DFT results

[r²SCAN+rVV10] Cs4GeSiS6 in Cm, #8: B/G = 2.35, longitudinal elastic wave velocity (vl) = 2.92 km/s, shear-wave speed cs = 1.52 km/s, Debye-averaged speed of sound = 1.70 km/s, θD = 158 K, minimum lattice thermal conductivity κ_min = 0.32 W/(m K)